## CsHgInCl6 (space group P312), (11-20) surface, 13.5 Å film
DFT-r2SCAN results
ionization potential: 7.65 eV

## ordered Hg0.25Zn0.75S0.25Se0.75 (010) (space group Cm), 8.0 Å film
EV93 results
ionization potential: 5.37 eV

## K2CdSbH (space group P21/m), (010) surface, 9.6 Å film
DFT-PBEsol results
ionization potential: 3.44 eV

## CaHgI2 (11-20) (space group R-3m), 15.4 Å film
DFT-r2SCAN results
ionization potential: 5.77 eV

## wurtzite-stannite Ag2ZnSiS4 (110), 10.0 Å film
DFT-PBEsol results
ionization potential: 5.60 eV

## Li2BaAs2 (100) (space group I4/mmm), 13.5 Å film
WC results
ionization potential: 2.81 eV

## AcHO2 (100) (space group P2_1), 4.2 Å film
optB86b-vdW results
ionization potential: 4.71 eV

## Rb2O (11-20) (space group R-3m), 6.3 Å film
MGGAC results
remark: doubtful: the cells may differ in a second way, such as a distortion that only some of them made, so their differences needn't come from the stated change
ionization potential: 1.83 eV

## SiC (space group R3m), two-dimensional crystal, 1 layer
DFT (LDA) results
ionization potential: 5.27 eV
measured: SiC (phase not stated): ionisation energy = 6.5 eV (approximate value)

## LaRuAsO (100) (space group P4/nmm), 4.1 Å film
DFT-r2SCAN results
ionization potential: 4.15 eV

## Rb2AuCuTe2, (100) film, about 8 Å thick (on the ordered crystal's own axes)
DFT-PBEsol results
ionization potential: 3.52 eV

## MgSeO4 (space group I-4), (100) surface, 13.5 Å film
vdW-DF3-opt1 results
ionization potential: 8.62 eV